Computed values

At the PBE0 level, LiYPdPb (F-43m, No. 216) (at the lattice parameters of LiYPdSn) shows a computed band-gap energy of 1.09 eV. At the r2SCAN meta-GGA level, Sr2AlTaO6 (C2/m) shows a computed band-gap energy of 4.12 eV. At the DFT (PBEsol) level, VMo<sub>3</sub> (Fm-3m, No. 225) (at the lattice parameters of NbMo<sub>3</sub>) shows a computed band-gap energy of 0.00 eV. At the DFT (PBEsol) level, SrCaO<sub>2</sub> (R-3m, No. 166) (-1.5% (11-20) biaxial strain) shows a computed band-gap energy of 3.18 eV.